Simulation summary

Within DFT (r2SCAN), the Ga-Au pair (Ga_Si–Au_Si) in diamond cubic Si (Fd-3m, No. 227) (total spin moment of 1 μB in the +1 charge state and 2 μB in the 0 charge state) (remark: the spin is unsure) is found to have a mass-weighted displacement ΔQ between charge states +1 and 0 of 1.02 amu^½ Å and a maximum atomic displacement between charge states +1 and 0 of 0.05 angstrom.
The P-C pair (P_Si–C_O) in α-quartz O2Si (total magnetization (μB): 1 for q = +2, 2 for q = +1, metastable minimum for q = +1) was studied in hybrid DFT (HSE06) (remark: one charge is never the lowest (negative U); it has rearranged away from the named sites; the pair isn't bound at some charges), where its mass-weighted displacement ΔQ between charge states +2 and +1 equals 9.67 amu^½ Å and its maximum atomic displacement between charge states +2 and +1 equals 0.70 angstrom.
The vacancy-C pair (V_N–C_Si) in beta-N4Si3 (N site, CN = 3 (Si), d_avg = 1.74 Å, M = 0 μB (q = -1), 1 μB (q = -2), metastable at q = -1) was studied in DFT (r2SCAN), where its mass-weighted displacement ΔQ between charge states -1 and -2 equals 0.99 amu^½ Å and its maximum atomic displacement between charge states -1 and -2 equals 0.11 angstrom.
Within hybrid DFT (HSE06), near-interfacial O_i defect in an a-HfO2/a-In2O3 stack (distance to interface 1 = 2.5 Å, in a-HfO2, local coordination 2 Hf + 1 O at q = +2, 3 Hf at q = -2) (remark: one site in one model; a metastable level; includes a wider rearrangement of the stack; the defect moves or rebonds away from this site; not converged with the cell's size; its depth differs with its charge; this method missed its lab check; includes rebonding) is found to have a mass-weighted displacement ΔQ between charge states -1 and -2 of 28.0 amu^½ Å.
Hg on the Ti site in rutile O2Ti (P4_2/mnm, No. 136) (total spin moment of 1 μB in the -1 charge state and 0 μB in the -2 charge state) was studied in DFT (r2SCAN) (remark: one charge is never the lowest (negative U); depends on the cell's size), where its mass-weighted displacement ΔQ between charge states -1 and -2 equals 1.93 amu^½ Å and its maximum atomic displacement between charge states -1 and -2 equals 0.15 angstrom.
Within DFT (r2SCAN), the vacancy-As pair (V_Si–As_Si) in 4H-CSi (one Si(h) and one Si(k) site, total magnetic moment 3 μB in charge state 0 and 2 μB in charge state -1, metastable configuration for charge -1) (remark: the same atoms are lower as another defect; the spin is unsure) is found to have a mass-weighted displacement ΔQ between charge states 0 and -1 of 0.73 amu^½ Å and a maximum atomic displacement between charge states 0 and -1 of 0.06 angstrom.
Within hybrid DFT (HSE06), interstitial O near the interface of amorphous Al2O3 on amorphous In3GaZn2O8 (6.2 Å into the amorphous In3GaZn2O8 from interface 2, bonded to 1 In + 2 O at charge +2, bonded to 2 In + 1 Zn at charge -2) (remark: one site in one model; a metastable level; the glass itself may hold the carrier; the defect moves or rebonds away from this site; its depth differs with its charge; this method missed its lab check; includes rebonding) is found to have a mass-weighted displacement ΔQ between charge states 0 and -1 of 15.0 amu^½ Å.
Within DD-r2SCAN, a P-on-Ga antisite in zinc blende GaP (total spin moment of 1 μB in the +1 charge state and 0 μB in the 0 charge state) is found to have a mass-weighted displacement ΔQ between charge states +1 and 0 of 6.88 amu^½ Å and a maximum atomic displacement between charge states +1 and 0 of 1.11 angstrom.
Au on Ga's site in zinc-blende GaAs (F-43m) (net spin 3 μB at charge +1 and 2 μB at charge 0) was studied in DFT (r2SCAN) (remark: the spin is unsure; one charge would lose its carrier to a band), where its mass-weighted displacement ΔQ between charge states +1 and 0 equals 2.75 amu^½ Å and its maximum atomic displacement between charge states +1 and 0 equals 0.11 angstrom.
Within HISS, the vacancy-C pair (V_O–C_O) in alpha-Al2O3 (R-3c, No. 167) (total magnetization (μB): 0 for q = +2, 1 for q = +1, metastable minimum for q = +1) (remark: it has rearranged away from the named sites) is found to have a mass-weighted displacement ΔQ between charge states +2 and +1 of 3.23 amu^½ Å and a maximum atomic displacement between charge states +2 and +1 of 0.59 angstrom.
The N-Li pair (N_O–Li_Zn) in GaInO4Zn (P2/m, No. 10) (cation-ordered structure, O site coordinated by 2 Ga + 2 Zn, average distance 1.99 Å, total magnetic moment 1 μB for q = +3 and 2 μB for q = +2, metastable configuration for q = +2) was studied in hybrid DFT (HSE06) (remark: one charge is never the lowest (negative U)), where its mass-weighted displacement ΔQ between charge states +3 and +2 equals 3.91 amu^½ Å and its maximum atomic displacement between charge states +3 and +2 equals 0.31 angstrom.
Within HISS, the vacancy-P pair (V_Ge–P_Ge) in zinc blende Si0.5Ge0.5 (F-43m, No. 216) (ordered compound, not a random alloy, M_tot(q = +1) = 0 μB, M_tot(q = 0) = 1 μB, q = 0 in a local, not global, energy minimum) (remark: the same atoms are lower as another defect) is found to have a mass-weighted displacement ΔQ between charge states +1 and 0 of 4.07 amu^½ Å and a maximum atomic displacement between charge states +1 and 0 of 0.31 angstrom.